DFT results

Calculations on KCr₄S₈ in P6̄m2 with GGA-PBEsol yield a largest atomic moment of 0.51 μB, a magnetisation of 0.04 T and a lead of parallel spins over the best other order of -4 meV per magnetic atom.

Calculations on Mn₄FeCl₁₀ in Pnnm with r²SCAN yield a largest atomic moment of 4.41 μB, a magnetisation of 0.00 T and a lead of parallel spins over the best other order of -56 meV per magnetic atom.

With r²SCAN+U, we obtain for Ba2CoMnO6 in C2/m a largest atomic moment of 2.55 μB, a magnetisation of 0.00 T and a lead of parallel spins over the best other order of -19 meV per magnetic atom.

With r²SCAN+rVV10, we obtain for VBr2 in P-3m1 a largest atomic moment of 2.52 μB, a magnetisation of 0.00 T and a lead of parallel spins over the best other order of -34.6 meV per magnetic atom.